ordered CuIn$_{0.5}$Ga$_{0.5}$Te$_{2}$ (space group I-42m) / N12 / mean atomic volume 28.5 Å3/atom
InMg$_{5}$ (space group R32) / r2SCAN / bulk resistivity at room temperature 8.6 uOhm cm
NbSnSSe3 (space group P3m1) / HSE06+D3(BJ) / average DOS within approximately ±0.2 eV of the Fermi level 0.469 states/eV per atom
AuHf$_{4}$C$_{2}$S (space group P-6m2) / PBEsol / average DOS within approximately ±0.2 eV of the Fermi level 0.514 states/eV per atom